First-principles data

| Compound | Space group | Case | Functional | Remark | Isotropic ⁷³Ge hyperfine constant [MHz] | Anisotropic ⁷³Ge hyperfine coupling constant b (A∥ = a + 2b) [MHz] |
|---|---|---|---|---|---|---|
| diamond-cubic Ge | Fd-3m | C on Ge's site next to a vacancy of Ge, at the measured lattice, charge -3, spin 1/2, about Cs symmetry, nucleus: Ge with 1 C at 1.99 Å and 3 Ge at 2.49 to 2.51 Å, 1.99 Å from the atom with the most spin, mean of 3 alike | PBEsol on HSE06 geometries | the isotropic part lacks core polarization | 5.36 | -0.06 |
| rutile GeO2 | P42/mnm | As on Ge's site next to N on O's site, charge +1, spin 1/2, about Cs symmetry, nucleus: Ge with 5 O at 1.86 to 1.88 Å and 1 N at 1.97 Å, 1.97 Å from the atom with the most spin | HSE06 hybrid DFT | the isotropic part lacks core polarization | 11.5 | 0.40 |